Calculated properties

## unmodified molybdenum (110), ordered monolayer of the sulfonic acid C4H10O3S (R-SO3H → RSO3* + ½ H2, R = butyl), grafting density 3.58 molecules/nm², 1 per simulation cell
r2SCAN+rVV10 on rev-vdW-DF2 geometries results
remark: this kind of calculation missed its lab check; such changes were mostly too negative
change in work function after coating (Δφ): -2.76 eV

## amorphous InGaZnO_x (In/Ga/Zn molar ratio 5/1/6), O atom (neighbours Ga at 1.81 Å (which has 3 O), Zn at 2.01 Å (5 O), Zn at 2.03 Å (4 O), Zn at 2.42 Å (5 O); 2.6 Å from the defect) at an O vacancy (charge +1; the missing O was bonded to 2 In and 1 Ga; nearest metals Ga at 1.6 Å, In at 2.0 Å, Zn at 3.2 Å, Zn at 3.3 Å and In at 3.3 Å)
r2SCAN meta-GGA results
remark: not checked against measurements; a learned potential made the glass; this form is never the stable one in HSE06
¹⁷O a_iso: -20.0 MHz
smallest-magnitude principal value of the ¹⁷O hyperfine tensor: -8.2 MHz
intermediate-magnitude ¹⁷O A-tensor principal component: -8.7 MHz
principal value of A(¹⁷O) with the largest magnitude: -43.2 MHz

## bromine adatom on a free-standing trigonal-prismatic (2H) MoS2 monolayer
HSE06 hybrid DFT results
remark: not checked against measurements
formation energy in the neutral charge state (μ_Br from bulk Br): 0.79 eV

## clean CoSi2(111) surface with Si–Co–Si trilayer termination, Cl atom (bonded to Al, and to Si of the surface; one of 2 alike) of intact adsorbed AlCl3, adsorption density 0.91 nm⁻²
RPBE ΔSCF on r2SCAN+rVV10 geometries results
remark: its lab check passed, but had no case like this
Cl 2p3/2 BE (vs. EF, one-point calibration to experiment): 199.03 eV